DFT results

rutile (TiO2), Tc-for-Ti substitution (TcTi), charge +1, spin 1, about C2 symmetry, nucleus: Ti with 6 O at 1.88 to 2.03 Å, 3.01 Å from the atom with the most spin, mean of 2 alike by DD-PBE0 on HSE06 geometries (remark: not checked against measurements) → e²qQ/h of ⁴⁷Ti -17.7 MHz